DFT results

| compound | case | method | remark | result |
|---|---|---|---|---|
| amorphous SiO2 film surface with an areal OH density of 4.1/nm² | reaction O-H* + Ru(dmbd)(CO)3 → O-Ru(CO)3(dmbd·H)* (Ru(dmbd)(CO)3 = tricarbonyl(2,3-dimethylbutadiene)ruthenium) at a full inhibitor layer of acetic acid (bound by AcOH + OH* → C2H3O2* + H2O; 3.4 per nm²), slab cell with a surface area of 1.45 nm² | ωB97M-V//r2SCAN+rVV10 | not checked against measurements; one patch of a glass that a learned potential made; the slab has a lower form | energy of the transition state with respect to the separated reactants 2.00 eV; Ea from the adsorbed state 2.84 eV; E(adsorbed products) − E(separated reactants) 0.21 eV |
| bare Ru(0001) surface | reaction C2H3O2* + H2O → AcOH + OH* at a full inhibitor layer of acetic acid (bound by AcOH → C2H3O2* + ½ H2; 7.6 per nm²), slab cell with a surface area of 1.57 nm² | r2SCAN+rVV10 | this method missed its lab check on layers' densities and losses | energy of the transition state with respect to the separated reactants 0.61 eV; E(adsorbed products) − E(separated reactants) 0.48 eV; ΔEr for non-interacting reactants going to non-interacting products 1.57 eV; energy required to desorb the gaseous product 1.09 eV |
| amorphous Si3N4 with 4.3 NH2 and 4.3 NH per nm² | reaction [C5H7O2]* + Mo(MeCp)(CO)2(NO) → [C5H7O2]Mo(MeCp)(CO)(NO)* + CO (Mo(MeCp)(CO)2(NO) = dicarbonyl(methylcyclopentadienyl)(nitrosyl)molybdenum) at a full inhibitor layer of acetylacetone (enol) (bound by Hacac + NH2* → C5H7O2* + NH3; 3.4 per nm²), 1.16 nm² cell | HSE06-D3(BJ)//r2SCAN+rVV10 | not checked against measurements; from a constrained structure, not a true saddle; its edge-sharing tetrahedra may be unusually reactive; one patch of a glass that a learned potential made; the slab has a lower form | energy of the transition state with respect to the separated reactants 1.17 eV; Ea from the adsorbed state 1.81 eV |
| amorphous Al2O3 film surface with an areal OH density of 7.2/nm² | reaction O-H* + AlMe3 → O-AlMe2* + CH4 (AlMe3 = trimethylaluminium) at a full inhibitor layer of acetic acid (bound by AcOH + OH* → C2H3O2* + H2O; 5.4 per nm²), less one molecule per cell,, slab cell with a surface area of 1.11 nm² | r2SCAN+rVV10 | not checked against measurements; an unconfirmed saddle; one patch of a glass that a learned potential made; the reference layer relaxed to a lower form; the slab has a lower form | energy of the transition state with respect to the separated reactants -0.34 eV; Ea from the adsorbed state 1.16 eV; transition-state energy difference between the inhibited and uninhibited surfaces (inhibited − uninhibited, each at its best site) 1.18 eV |